Compound & System & Theory & Remark & Result \\
\hline
α-cristobalite SiO$_2$(101) with 4.9 Q3 silanols (single Si-OH) per nm² & reaction O-AlMe2* + H2O → O-AlMe(OH)* + CH4 (co-reactant's ligand exchange; following O-H* + AlMe3 → O-AlMe2* + CH4; the grafted Al is bonded to one O and one OH of the surface), 1.63 nm² slab cell & ωB97M-V//r2SCAN+rVV10 & not checked against measurements & precursor-state adsorption energy before reaction (negative = bound) -0.89 eV; net reaction energy including product desorption, from separated reactants to separated products -1.48 eV; E$_{rxn}$ at the most stable site found (separated products vs. separated reactants) -1.82 eV; energy of the adsorbed products relative to the separated reactants, before desorption -1.13 eV \\
Si(100)-(2×1) surface with every surface dimer terminated by one I per atom & etch step (*Si)2(*SiI)SiI + I2(g) → (*Si)2SiI2 + *SiI2 (I2 breaking the Si-Si dimer bond), lateral cell area of 1.18 nm² & HSE06-D3(BJ)//r2SCAN+rVV10 & not checked against measurements; includes the strain of a crowded layer & adsorption energy of the unreacted molecule (negative = exothermic) -0.45 eV \\